Calculated properties

Q: What does harmonic transition-state theory on rev-vdW-DF2 give for the bond scission of adsorbed CH2C(CH)CH2O that gives CH2C(C)CH2O* and H* on ruthenium (10-15) (remark: this method missed its lab check on barriers)?
A: The log10 of the forward rate constant in s⁻¹ (200 °C) is 13.0, the log10 of the forward rate constant in s⁻¹ (300 °C) is 13.1, the log10 of the forward rate constant in s⁻¹ (400 °C) is 13.1 and the log10 of the backward rate constant in s⁻¹ (300 °C, per site at unit coverages) is 5.7.

Task: estimate the ωB97M-V//ωB97X-D3(BJ) result for gaseous ZrH2 (name: zirconium dihydride).
Answer: Zr 5s share of the orbital emptied by vertical ionization 48 %, Zr 4d share of the orbital emptied by vertical ionization 47 %, share of the orbital emptied by vertical ionization that lies outside the free atoms' occupied shells 5 % and root-mean-square radius of the orbital emptied by vertical ionization 1.8 Å

Task: estimate the DFT-PBEsol result for wurtzite ZnO doped with 33.3% Mg on the cation sites (fully relaxed Zn32Mg16O48 supercell, one special quasi-random structure) (remark: not checked against measurements).
Answer: longitudinal sound speed along c at open circuit 6.70 km/s

Task: estimate the HSE06//r2SCAN+rVV10 result for HCl-dosed β-Si3N4(0001) with 6.0 nm⁻² NH2 and 6.0 nm⁻² NH, at HCl coverage 5.3 nm⁻² (1.50 nm² supercell).
Answer: shift of the vacuum level from the unmodified surface (against the potential deep in the slab) 1.50 eV

Q: What does ωB97M-V//ωB97X-D3(BJ) give for the gas-phase electron–IrOCl3 collision process yielding the IrOCl2⁺ fragment ion, a neutral Cl atom and 2 free electrons (remark: not checked against measurements)?
A: The thermochemical threshold energy at 0 K is 11.82 eV.

Q: What does DLPNO-CCSD(T)/CBS//B3LYP-D4 plus ωB97M-V/SMD solvation give for the conversion of HF and Si(OH)(NH2)2(NHSiH3) to SiH3(NH2) and SiF(OH)(NH2)2 in an aqueous medium (un-ionized molecules at 1 M in pure water, without explicit solvation) (remark: checked against only a few measurements; the continuum hydrates HF too weakly)?
A: The Gibbs energy of reaction at 25 °C is -80.7 kJ/mol.

Task: estimate the r2SCAN+rVV10 result for a Si atom (in Cl3Si; bonded to 3 Cl, and to O of the surface) of reacted SiCl4 (split into Cl3Si (on O) and Cl (on Mo)) on (110) surface of molybdenum with a 2×1 superstructure of oxygen in threefold hollows at half-monolayer coverage (adsorption density 0.89 nm⁻²) (remark: other products may be lower).
Answer: shortest bond length Si-Cl 2.02 Å, longest bond length Si-Cl 2.03 Å, bond length Si-O (to the surface) 1.64 Å and height above the adsorbate-free surface's top heavy atom 1.9 Å

Q: What does transition-state theory on rev-vdW-DF2//r2SCAN+rVV10 give for the reaction O-H* + Ru(chd)(CO)3 → O-Ru(CO)3(chd·H)* (Ru(chd)(CO)3 = tricarbonyl(1,3-cyclohexadiene)ruthenium) at a full inhibitor layer of butylphosphonic acid (bound by BuPO3H2 + OH* → PC4H10O3* + H2O; 3.4 per nm²), less one molecule per cell, on amorphous SiO2 with 4.1 OH per nm² (1.45 nm² cell, gas at 10 Pa) (remark: not checked against measurements; one patch of a glass that a learned potential made; the product can fall back, so it assumes a further step that takes 1 s; the slab has a lower form; with estimated vibrations)?
A: The log10 of the net rate per site in s⁻¹, ignoring competing reactions (150 °C) is -26.8, the log10 of the net rate per site in s⁻¹, ignoring competing reactions (250 °C) is -24.6 and the log10 of the net rate per site in s⁻¹, ignoring competing reactions (350 °C) is -23.1.

Q: What does HISS give for oxygen vacancy (V_O) in amorphous indium gallium oxide with In:Ga = 2:1 (180-atom cell, configuration 5) (remark: a learned potential made the glass; not checked against measurements; corrected for the glass's own relaxation)?
A: The long-range migration barrier from the deepest site (charge +2) is 1.11 eV.

Task: estimate the scalar-relativistic MP2 result for the isolated neutral Ga–Y diatomic system (for the lowest-energy unrestricted determinant found) (remark: unlike r2SCAN's).
Answer: net number of unpaired spins (0.9 Å apart) 0.00

Task: estimate the LAK + Boltzmann transport with a constant relaxation time result for monoclinic CaPdSi (space group No. 14) (r²SCAN meta-GGA geometry, axes labelled c, a, b from longest to shortest) (remark: the same calculation in r2SCAN missed its lab check on Hall coefficients for a constant mean free path; a component's sign depends on the scattering that is assumed).
Answer: ordinary weak-field Hall coefficient at 295 K (negative if electron-like) (averaged over directions) 8.05 ×10⁻¹⁰ m³/C

Q: What does PBEsol ΔSCF on r2SCAN+rVV10 geometries give for a Ta atom (bonded to 5 N, and to 2 Rh of the surface) of intact adsorbed Ta(NMe2)5 on bare Rh(111) slab (adsorption density 1.01 nm⁻²) (remark: its lab check passed, but had no case like this; its calibration, in a metal, may not carry over; at best metastable, as a reacted form is lower; less sure for a transition metal in a compound)?
A: The core-level Ta 4f7/2 binding energy (from the Fermi level, calibrated to one measured line) is 24.04 eV.

Task: estimate the rev-vdW-DF2//r2SCAN+rVV10 result for the reaction N(surface) + 3/2 Br2(g) → 3 Br(surface) + 1/2 N2(g) on AlN(10-10), starting from the clean surface, with 3.2 N per nm² each exchanged for 3 Br (0.93 nm² supercell) (remark: not checked against measurements; a rebuilt layer, which a real surface needn't reach).
Answer: mean reaction energy (from zero up to this coverage) -4.05 eV

Q: What does ωB97M-V/SMD//B3LYP-D4 give for the aqueous reaction HOOCCOOH + Zn(OH)(OGa(OH)2(H2O))(H2O)2 → Ga(OH)2(OC(O)(C(O)(OH)))(H2O) + Zn(OH)2(H2O)2 (un-ionized molecules at 1 M in pure water, without explicit solvation) (remark: checked against only a few measurements)?
A: The Gibbs energy of reaction at 25 °C is 40.4 kJ/mol and the electronic energy of reaction is 58.7 kJ/mol.

Q: What does r2SCAN+rVV10 give for the reaction [C2H3O2]* + Mo(cht)(CO)3 → [C2H3O2]Mo(cht)(CO)2* + CO (Mo(cht)(CO)3 = tricarbonyl(cycloheptatriene)molybdenum) at a full inhibitor layer of acetic acid (bound by AcOH → C2H3O2* + ½ H2; 5.6 per nm²) on pristine (100) surface of TiN (surface cell area 1.78 nm²) (remark: not checked against measurements; from a constrained structure, not a true saddle)?
A: The transition-state energy (relative to the separated reactants) is 3.81 eV and the activation barrier (from the adsorbed state) is 4.45 eV.

Task: estimate the ωB97M-V/SMD//B3LYP-D4 result for Si–Si bond rupture on H₂O attack in aqueous medium (silicon represented by the cluster Si(SiH3)(OH)2–SiH3) (direct pathway with no adduct intermediate, in pure water, 3 extra water molecules treated explicitly) (remark: this method missed its lab check).
Answer: gas-phase electronic part of the Gibbs energy barrier at 25 °C 60.7 kJ/mol, continuum solvation part of the Gibbs energy barrier at 25 °C -25.8 kJ/mol, zero-point part of the Gibbs energy barrier at 25 °C 6.6 kJ/mol, thermal enthalpy part of the Gibbs energy barrier at 25 °C -3.6 kJ/mol and entropic (-TΔS) part of the Gibbs energy barrier at 25 °C 49.0 kJ/mol

Task: estimate the TASK result for oxygen vacancy near the a-HfO2/a-InGa3Zn2O8 interface (interface 1, depth 4.1 Å into a-InGa3Zn2O8, CN(Ga) = 1, CN(In) = 2) (remark: one site in one model; a metastable level in HSE06; the glass itself may hold the carrier; a nearby site is lower; a lower structure may be missing; the same calculation in HSE06 missed its lab check).
Answer: transition level above valence band of amorphous InGa3Zn2O8 (+2/+1) 2.60 eV

Task: estimate the DFT-HSE06 result for a Zn substitutional on Si in 4H-SiC (energetically preferred configuration in each charge state) (remark: the spin is unsure; not checked against measurements).
Answer: relaxation volume (charge 0) 5.1 Å³, slope of the formation energy with tensile biaxial strain in the (001) plane (charge 0) -65 meV/% and slope of the formation energy with tensile strain under uniaxial stress along [100] (charge 0) -26 meV/%

Q: What does r2SCAN+rVV10 give for the reaction Si-N + NH3 → Si-NH2 + H-N of one molecule with one Si-N bond in Si36N22C28H54 model of a-SiCN:H at 39 at% H (one 1.79 Å bond screened for low product energy, nearest neighbours 4 N for the attacked Si and 3 Si for the leaving N, whose remaining bonds lie 112° and 127° from this one) (remark: barely checked against measurements; the glass is a bond-switching model; probably about 0.2 eV too low, to judge by coupled cluster on molecules)?
A: The transition-state energy (relative to the free gas and the empty glass) is 3.04 eV and the activation barrier (from the molecule's lowest state beside the bond) is 3.47 eV.

Task: estimate the DD-PBE0 result for an interstitial H2O (molecular or as 2 OH) in low-density amorphous InGaZnO4 (ρ = 5.53 g/cm³) (at a site beside a void where it rests at charge 0 as two hydroxyls, with O bonded to In at 2.14 Å, In at 2.21 Å, In at 2.26 Å, and O bonded to In at 2.14 Å, In at 2.20 Å) (remark: a learned potential made the glass; not checked against measurements, and a related check on crystals missed; one site in one model; includes a lasting rearrangement of the glass).
Answer: energy as two hydroxyls less that as the whole molecule -0.58 eV

Q: What does DFT-PBEsol give for LuMo6Se8 Chevrel phase (structure optimized with r2SCAN)?
A: The mean Fermi velocity is 1.75 ×10⁵ m/s.

Q: What does DFT-r2SCAN give for an O atom (bonded to 2 In and 1 Ga; to 2 In and 2 Ga without the defect; 3.36 Å from the defect) at interstitial H (charge -1; as a hydroxyl; nearest metals Ga at 2.4 Å, Ga at 2.5 Å, Ga at 2.5 Å, Ga at 2.8 Å and In at 2.9 Å) in a-InGaO (In:Ga = 1:1) (remark: such values missed their lab check; a learned potential made the glass; it may ionize in a larger cell; metals trap two of the electrons, and in HSE06 such forms are almost never as stable as charge +1; includes a lasting rearrangement of the glass)?
A: The quadrupole coupling C_Q of ¹⁷O is 3.83 MHz and the field-gradient asymmetry η is 0.51.

Q: What does DFT-r2SCAN give for an O atom (bonded to 2 In and 1 Zn; 3.76 Å from the defect) at interstitial H (charge +1; as a hydroxyl; nearest metals Ga at 2.3 Å, Zn at 2.4 Å, Ga at 2.7 Å, Zn at 2.9 Å and Ga at 3.6 Å) in amorphous In-Ga-Zn oxide (In:Ga:Zn = 1:1:2) (remark: such values missed their lab check; a learned potential made the glass)?
A: The quadrupole coupling C_Q of ¹⁷O is 3.76 MHz and the field-gradient asymmetry η is 0.66.

Q: What does RPBE-D3//r2SCAN+rVV10 give for Ti(OiPr)4 adsorbed on fluorinated α-Al2O3(0001), with 15.3 bridging F per nm² (coverage 0.73 per nm², intact) (remark: not checked against measurements)?
A: The adsorption energy (negative if bound) is -0.84 eV.

Task: estimate the DLPNO-CCSD(T)/CBS//B3LYP-D4 plus ωB97M-V/SMD solvation result for SiH2(GeH3)–GeH3 + H2O (aqueous Si–Ge cleavage, SiGe cluster model) (+3 explicit H2O, pure H2O, associative) (remark: this method missed its lab check; the change with temperature is unreliable; ωB97M-V's barriers for Ge and SiGe are far above those from measured etch rates).
Answer: log10 of the Eyring rate per bond in s⁻¹ (80 °C, in pure water) -7.8 and log10 of the Eyring rate per bond in s⁻¹ (160 °C, in pure water) -5.5

Task: estimate the rev-vdW-DF2//r2SCAN+rVV10 result for a neutral O atom on N's site in clean GaN(10-10) (1.32 nm² cell) (remark: r2SCAN+rVV10 missed its lab check; the reference has a trapped carrier, so it depends on that one's depth).
Answer: segregation energy from the sixth atomic layer to the top atomic layer (negative if favourable) -1.64 eV, segregation energy from the sixth atomic layer to the second atomic layer (negative if favourable) -0.44 eV and segregation energy from the sixth atomic layer to the fourth atomic layer (negative if favourable) -0.16 eV

Q: What does r2SCAN+rVV10 give for a freestanding (001)-oriented tetragonal ZrO2 (P42/nmc) thin film with a thickness of 6 cation layers (indexed using lattice parameters 3.6, 3.6 and 5.2 Å, applied biaxial strain of +1.5%, nothing adsorbed) (remark: not checked against measurements; it may have no barrier to the lower form; only metastable)?
A: The spacing between cation layers 1 and 2 (counted from the surface, mean of both faces) is 2.723 Å, the spacing between cation layers 2 and 3 (counted from the surface, mean of both faces) is 2.601 Å and the spacing between cation layers 3 and 4 (counted from the surface, mean of both faces) is 2.606 Å.

Q: What does HSE06 (partly with r2SCAN force constants) + T-matrix and Boltzmann transport give for a Nb substitutional on Ge in zincblende Ge0.5Si0.5 (ordered model, q = -1, spin moment 2 μ_B, without phonon-carrier scattering, n_def = 1×10²⁰ cm⁻³) (remark: the same calculation in r2SCAN missed its lab check on dopants that give free carriers; leaves out scattering by the defect's spin or reorientation; from a small supercell, whose images affect the defect strongly; the real, disordered material conducts heat much less well)?
A: The mean phonon-defect scattering rate from the mass change alone (0.5 THz) is 0.00075 ns⁻¹, the mean phonon-defect scattering rate from the mass change alone (1 THz) is 0.013 ns⁻¹, the mean phonon-defect scattering rate from the mass change alone (1.5 THz) is 0.084 ns⁻¹, the mean phonon-defect scattering rate from the mass change alone (2 THz) is 0.42 ns⁻¹, the mean phonon-defect scattering rate from the mass change alone (3 THz) is 6.7 ns⁻¹ and the mean phonon-defect scattering rate from the mass change alone (4 THz) is 5.6 ns⁻¹.

Task: estimate the DFT-HSE06 result for an adatom of H on free-standing monolayer WS2 (2H) under 4% biaxial tension (remark: depends on the cell's size; the same atoms are lower as another defect; not checked against measurements).
Answer: formation energy when neutral (from H2 gas) 1.65 eV

Task: estimate the DFT-HSE06 result for N on O's site next to Ti on Hf's site in HfO2 (space group Pca21) (in its lowest form at each charge) (remark: its two charges lie on unlike sites or axes; not checked against measurements).
Answer: transition level above the valence band top at a hydrostatic volume change of -1.5% (+1/-1) 2.130 eV, transition level above the valence band top at a hydrostatic volume change of +1.5% (+1/-1) 2.132 eV, transition level above the valence band top at -2% biaxial strain in the (001) plane (+1/-1) 2.129 eV, transition level above the valence band top at +2% biaxial strain in the (001) plane (+1/-1) 2.099 eV, transition level above the valence band top at -1% strain under uniaxial stress along [100] (+1/-1) 2.145 eV and transition level above the valence band top at +1% strain under uniaxial stress along [100] (+1/-1) 2.116 eV

Q: What does r2SCAN+rVV10//rev-vdW-DF2 give for Ti5Si3(0001) slab with Si/Ti termination and a NH adsorbate layer (supercell area of 1.44 nm²) (remark: not checked against measurements; the surface itself rearranges; run without spin, with rev-vdW-DF2's change with spin added; the program warned about an electronic state)?
A: The mean formation energy per adsorbate (12.5 per nm², against NH3(g) and H2(g)) is -0.70 eV and the mean formation energy per adsorbate (14.6 per nm², against NH3(g) and H2(g)) is -0.60 eV.

Task: estimate the r2SCAN+rVV10 result for rutile TiO2 with 2 Ga for Ti and 1 O vacancy in 8 formula units (lowest arrangement found, (110) film at -2% biaxial strain, space group Cm) (remark: not checked against measurements; for one orientation of the dopants).
Answer: calculated band gap 2.5 eV